DFT results

Crystal, System, Functional, Remark, Result
lone aluminum adatom on suspended monolayer 1H-MoTe2 with one oxygen dopant replacing an Te atom of the upper face, -, HSE06+rVV10 on r²SCAN+rVV10 geometries, not checked against measurements, barrier to pass through the sheet from where it lands (from above) 2.58 eV; barrier to pass through the sheet from where it lands (from below) 1.47 eV
amorphous Ga2O3, "Ga atom (bonded to 4 O; 3.40 Å from the defect) at interstitial H (charge -1; as a hydroxyl; nearest metals Ga at 2.4 Å, Ga at 2.5 Å, Ga at 2.5 Å, Ga at 2.6 Å and Ga at 2.9 Å)", r²SCAN, "such values missed their lab check; a learned potential made the glass; metals trap two of the electrons, and in HSE06 such forms are almost never as stable as charge +1", quadrupole coupling C_Q of ⁷¹Ga -19.5 MHz; field-gradient asymmetry η 0.31
α-cristobalite SiO2(101) with 4.9 single silanols per nm², "N atom (in a molecule with no bond to the surface; bonded to 2 C and Hf; accepting an H bond from O; one of 4 alike) of intact adsorbed Hf(NEt2)4, coverage 0.61 per nm²", PBEsol ΔSCF on r²SCAN+rVV10 geometries, "its lab check passed, but had no case like this; at best metastable, as a reacted form is lower", "core-level N 1s binding energy (from the vacuum level of the adsorbate-free surface, calibrated to one measured line) 402.99 eV"
freestanding AlN thin film with (0001) orientation and 7 cation layers derived from the wurtzite structure (P63mc), "(2×2) surface cell, OH⁻ on the positive face and H⁺ on the negative face, 3 of each added per 33 Å²", r²SCAN+rVV10, not checked against measurements, "surface energy (mean of both faces, relative to the crystal and free H2O at 0 K) -0.04 J/m2; energy relative to the bulk wurtzite (P63mc) phase and free H2O at 0 K -5.4 meV per cation; energy change from the bare film (per pair of charges put on the faces, taking up H2O, negative if favorable) -5.670 eV"
fluorine abstraction from adsorbed Al(N(CH3)2)2F by the aluminum/cobalt-terminated (110) face of CoAl to leave Al(N(CH3)2)2 and F on the surface, -, rev-vdW-DF2, this method missed its lab check, activation barrier from the adsorbed reactant 0.92 eV; energy of the transition state relative to the gas-phase reactant -1.66 eV
"clean Si0.5Ge0.5(001)-(2×1) surface, pseudomorphically strained to Si (−2.0% strain)", "reaction PH3(g) → PH2* + H* (dissociative adsorption) at the two atoms of one dimer (bare Ge and bare Ge), slab model with a 2.36 nm² lateral cell", r²SCAN+rVV10, one random arrangement of the alloy, P-Ge distance at the transition state (a bond that the reaction forms) 2.35 Å; H-Ge distance at the transition state (a bond that the reaction forms) 1.93 Å; P-H distance at the transition state (a bond that the reaction breaks) 1.65 Å; lower bound on the transition state's imaginary frequency 901 cm-1
HMe-amd adsorbed on Al/Sc-terminated Al3Sc(111), "HMe-amd: N,N'-dimethylacetamidine", RPBE//rev-vdW-DF2, the same calculation in rev-vdW-DF2 missed its lab check, "adsorption energy (negative if bound) -0.23 eV; formation energy (against CH4(g), NH3(g) and H2(g)) 5.09 eV"
insertion HfI4(g) + SiH2(g) → Hf(SiH2I)I3(g), -, r²SCAN-D4//ωB97X-D3(BJ), the same calculation in ωB97M-V missed its lab check on transition metals' reaction enthalpies; the bond is only partly broken in the product, reaction enthalpy at 298 K -160.4 kJ/mol